{"compound": "CrCl3·6H2O", "space_group": "R-3c", "method": "r²SCAN+U+rVV10", "magnetization M [Bohr magnetons per atom]": 0.14}
{"compound": "Er3Co2Ge4", "space_group": "C2/m", "method": "r²SCAN", "total magnetic moment μ_tot excluding 4f electrons [μB per formula unit]": 0.00}
{"compound": "Ag6Si2O7 (silver pyrosilicate)", "space_group": "C2/m", "measured": "Ag6Si2O7 (monoclinic, P2/c): density = 6.58 g/cm³ (single crystal)", "method": "r²SCAN", "remark": "elastically unstable", "density [g/cc]": 6.35}
{"compound": "CsCl-type LaMg", "method": "r²SCAN", "G [GPa]": 21.3, "Young's modulus [GPa]": 53.0, "Poisson ratio": 0.24, "density [g/cc]": 4.30, "bulk modulus −V(∂P/∂V) [GPa]": 34.6, "universal anisotropy index A^U": 2.8}